NiNbS4 (space group P-6m2), +2.4% biaxial strain in the (0001) plane, other dimensions held by vdW-DF-cx -> calculated VBM–CBM gap 0.00 eV
PdCd (space group P-6m2) by PBE -> density ρ 10.17 g/cm³, mean distance to the closest neighbouring atom 2.841 Å, cell parameter a 3.039 Å, unit cell dimension c 4.468 Å, mean distance d_avg of the 12 nearest atoms from the Pd site 2.940 Å
Mg2ZnO3 (space group P-3m1, no. 164), under biaxial strain of +2% in the (0001) plane, other dimensions fixed by WC -> calculated direct band gap 3.166 eV
LiCNi3 (space group Pm-3m, no. 221) by PBE -> magnetic moment per atom 0.12 μB/atom